Task: estimate the SCAN+rVV10 result for cubic Ti-Ni-Cu-Al compound TiNiCuAl (F-43m) (-1% biaxial strain parallel to (001)).
Answer: volume per atom 12.6 Å³ per atom

Task: estimate the MACE-MPA-0 (machine-learned potential) result for monoclinic Au-Ag-Cu-In compound Au2AgCuIn2 (C2).
Answer: formation energy from the elements -0.07 eV atom⁻¹

Q: What does PBEsol give for trigonal magnesium lanthanum nickel phosphide MgLaNi2P2 (P-3m1)?
A: The formation energy from the elements is -0.94 eV atom⁻¹.

Task: estimate the PBEsol result for SrMg2AsP (P3m1) (1 + 1 superlattice).
Answer: formation energy from the elements -0.96 eV atom⁻¹

Q: What does r2SCAN give for orthorhombic B4PAs2Sb (Pmm2) (remark: without LO-TO splitting)?
A: The top zone-centre optical mode is 760 cm^-1.

Task: estimate the r2SCAN result for Hf4GaAlN2 (P-6m2) (on the lattice of Ti4GaAlN2).
Answer: average nearest-neighbor distance 2.281 angstrom and mean distance d_avg of the 3 nearest atoms from the Hf site 2.138 angstrom

Q: What does MACE-MPA-0 (machine-learned potential) give for orthorhombic Cs2Sn2Cl5I (Amm2) (-1% biaxial strain parallel to (001))?
A: The total energy per atom referenced to zero strain is 1.018 meV/atom and the direction-averaged in-plane stress σip (positive for tension) is -0.430 GPa.

Task: estimate the rVV10 result for trigonal Mo3SSe5 (P3m1).
Answer: formation energy from the elements -0.43 eV atom⁻¹